crystal  symmetry  case  theory  remark  ²⁷Al isotropic hyperfine coupling constant [MHz]  ²⁷Al dipolar hyperfine coupling b (A_∥ = a_iso + 2b) [MHz]
alpha-Al₂O₃  -  Al vacancy, charge +3, spin 2, about C1 symmetry, nucleus: Al with 6 O at 1.82 to 1.94 Å, 1.9 Å from the atom with the most spin  HSE06  a lower, rearranged state exists; the state is in doubt; the ground state is unsure; the isotropic part lacks core polarization  -9.02  -0.33
wurtzite AlN  P63mc  N on Al's site, charge +1, spin 1/2, about Cs symmetry, nucleus: Al with 4 N at 1.86 to 1.98 Å, 2.85 Å from the atom with the most spin, mean of 2 alike  PBEsol on HSE06 geometries  the isotropic part lacks core polarization  6.64  1.44